Computed values

Ge2N2O (Imm2) by PBEsol (remark: doubtful) => enthalpy of formation -0.65 eV/atom
ordered Ta0.5Nb0.5SSe (P3m1) by LDA (remark: doubtful: it includes the strain energy of another functional's geometry) => enthalpy of formation -1.09 eV/atom
LaLuSe3 (C2/m) by r2SCAN+D3(BJ) (remark: doubtful: it includes the strain energy of another functional's geometry) => enthalpy of formation -2.11 eV/atom
TiZrN (Pmn21) by r2SCAN (remark: doubtful: it includes the strain energy of another functional's geometry) => enthalpy of formation -1.39 eV/atom
HfMo2N3 (P63/mmc) by LDA (remark: doubtful: it includes the strain energy of another functional's geometry) => enthalpy of formation -1.32 eV/atom
NbVO4 (Pmma) by r2SCAN+D3(BJ)-ATM (remark: doubtful: it includes the strain energy of another functional's geometry) => enthalpy of formation -2.60 eV/atom
ScLiK2Cl6 (Fm-3m) by r2SCAN => enthalpy of formation -2.31 eV/atom
Zr2PbBaO6 (Cmmm) by LDA => enthalpy of formation -3.22 eV/atom
ordered Sb0.5P1.5Al (P3m1) by PET-MAD-S 1.6 (machine-learned potential) => enthalpy of formation -0.28 eV/atom
InYO3 (R32) by r2SCAN+D3(BJ) => enthalpy of formation -2.85 eV/atom
ordered In1.5Ga1.5N2Sb (Cm) by PBEsol => enthalpy of formation 0.00 eV/atom
ordered In0.75Ga0.25N (P3m1) by SCAN => enthalpy of formation -0.17 eV/atom